Formula, Case, Functional, Remark, Length of the newly formed Cl-Ga bond in the product [Å]
F-covered GaN(0001) having three F atoms for each four uppermost Ga, "ligand transfer F* + TiCl4 → Cl* + TiFCl3, which hands Cl to a top Ga atom (originally bonded to 3 N and 3 F), cell area 1.40 nm²", r²SCAN+rVV10, other bonds change too; the polar slab has an unscreened field, 2.59
GaF3(01-12) with one added GaF3 unit, "ligand transfer F* + SiCl4 → Cl* + SiFCl3, which hands Cl to the added Ga atom (originally bonded to 6 F), 2.01 nm² cell", r²SCAN+rVV10, the product has a lower form, 2.40